Computed values

- MgZnGa (space group I4mm): PBEsol (remark: without LO-TO splitting) highest zone-center phonon frequency 237 cm⁻¹
- CaAg2GeS4 (space group No. 23), +0.75% [100] uniaxial strain: PBEsol (remark: without LO-TO splitting) highest zone-center phonon frequency 382 cm⁻¹
- In3Al2AsSb4 (space group No. 160), at p = 2 GPa: optPBE-vdW (remark: without LO-TO splitting) highest zone-center phonon frequency 346 cm⁻¹
- GaSeF (space group No. 11): r²SCAN+D3(BJ) (remark: without LO-TO splitting) highest zone-center phonon frequency 642 cm⁻¹
- PbSn (space group R-3m), -3% uniaxial strain along [1-100], other dimensions held: PET-OMat-S (machine-learned potential) (remark: without LO-TO splitting) highest zone-center phonon frequency 163 cm⁻¹
- Ba2SbBr (space group No. 123): r²SCAN (remark: without LO-TO splitting) highest zone-center phonon frequency 109 cm⁻¹
- NaBa2SbO (space group P4/mmm): PBEsol (remark: without LO-TO splitting) highest zone-center phonon frequency 231 cm⁻¹
- Al3NSb2 (space group No. 119): r²SCAN (remark: without LO-TO splitting) highest zone-center phonon frequency 430 cm⁻¹
- Zr2IrCo3 (space group No. 166): r²SCAN (remark: without LO-TO splitting) highest zone-center phonon frequency 296 cm⁻¹
- wurtzite MgTe, sheared by +1.5% between the [11-20] and [0001] axes: PBEsol (remark: without LO-TO splitting) highest zone-center phonon frequency 261 cm⁻¹
- RbCdCl3 (space group No. 194), (10-10) biaxial strain, ε = +1.5%: r²SCAN (remark: without LO-TO splitting) highest zone-center phonon frequency 258 cm⁻¹
- PtNi3Se6 (space group No. 146): PBEsol (remark: without LO-TO splitting) highest zone-center phonon frequency 249 cm⁻¹